Computed values

In$_2$ScAlN$_4$ [Pm], under biaxial strain of +1% in the (100) plane by PBEsol => cell volume per atom 14.0 A^3/atom
MgCd$_3$ZnTe$_5$ [Cm], under biaxial strain of -1% in the (001) plane by r²SCAN => cell volume per atom 33.2 A^3/atom
GaAl$_5$N$_6$ [P31m] by PBE => cell volume per atom 10.8 A^3/atom
Ge$_2$SeS [Pmc2$_1$], under biaxial strain of +1.2% in the (001) plane by rev-vdW-DF2 => cell volume per atom 22.7 A^3/atom